Simulation summary

1. amorphous SiO2 with a surface OH density of 4.1 nm⁻², band of the N-C stretch of CH2 bonded to C and N (mixed with the rock of CH3 bonded to C; C-C stretch of CH3 bonded to C; the lower in wavenumber of 2 such; one mode per cell) at the reacting site before the step (O)2Hf(NEtMe)2* + H2O → (O)2Hf(NEtMe)(OH)* + HNEtMe (earlier: Hf(NEtMe)4 binds at O-H and loses NEtMe as HNEtMe, then the grafted group loses NEtMe as HNEtMe to another O-H), 1.5 nm² cell: rev-vdW-DF2 (remark: such values missed their lab check in r2SCAN+rVV10; one small patch, and a learned potential made the glass) harmonic wavenumber 866 cm-1